HSE06 gives CaYLiS₃ (C2/m) a formation energy of -2.12 eV/atom.
r2SCAN gives TiGaTa2C4 (P2/m) a formation energy of -0.32 eV/atom.
MACE-MPA-0 (machine-learned potential) gives CuHg₂AlTeS₃ (P1) a formation energy of -0.40 eV/atom.
PET-OMat-S (machine-learned potential) gives PdZnIn4 (P4/mmm) a formation energy of -0.21 eV/atom.
r²SCAN+rVV10 predicts that LaInS₂ (R3m) (remark: doubtful: it includes the strain energy of another functional's geometry) has a formation energy of -1.65 eV/atom.
LDA gives Ti₆Ga₂As (P6̄2m) (remark: doubtful: it includes the strain energy of another functional's geometry) a formation energy of -0.59 eV/atom.
WC gives Ti₂NbAlC₂ (P3m1) (remark: doubtful: it includes the strain energy of another functional's geometry) a formation energy of -0.79 eV/atom.
HSE06 predicts that AgCuPbSiTe₄ (I4̄) has a formation energy of -0.21 eV/atom.